- Ce$_{3}$Sn$_{5}$ (Cmcm): r2SCAN meta-GGA K$_{0}$ 56 GPa
- KAg$_{2}$SbS$_{4}$ (I222), spin polarization neglected: r2SCAN meta-GGA volumetric mass density 4.09 g/cc, cohesive energy E$_{c}$ 3.11 eV per atom